{"compound": "MoAlB MAB phase", "system": "neutral Mo vacancy (V_Mo), 30-atom cell, μi = μi(pure element)", "method": "rSCAN", "remark": "doubtful: it includes the strain energy of another functional's geometry", "formation energy E_f [eV]": 2.84}
{"compound": "Zr3Si3N8", "space_group": "R3", "system": "neutral Zr vacancy (V_Zr), 28-atom cell, μi = μi(pure element)", "method": "DFT (PBE)", "remark": "doubtful: it includes the strain energy of another functional's geometry", "formation energy E_f [eV]": 10.41}